DFT results

formula	space group	method	remark	average DOS within approximately ±0.4 eV of the Fermi level [states/eV per atom]
trigonal W₂Re₂SSe₇	P3m1	revPBE	doubtful	0.438